When Fe5Pd2PtNi2 (space group P4mm) is calculated with DFT-PBEsol, the net magnetic moment is 1.6 μB per atom.

When marcasite-type RuAs2 (under 4 GPa) is calculated with DFT-PBEsol, the lowest optical phonon at the zone centre (negative if imaginary) is 130.4 cm⁻¹.

We ran DFT-PBEsol on CrNbN2 (space group Imma) and found that its volume is 10 Å³ per atom.

We ran DFT-PBEsol on delta-NbN (remark: without LO-TO splitting) and found that its highest zone-center phonon frequency is 406 cm⁻¹.